r2SCAN+D3(BJ) gives Al2InGa3As6 [Cm] (remark: doubtful: it includes the strain energy of another functional's geometry) a mixing enthalpy with respect to R3m InGaAs2 and R3m AlGaAs2 of -3.022 meV per atom.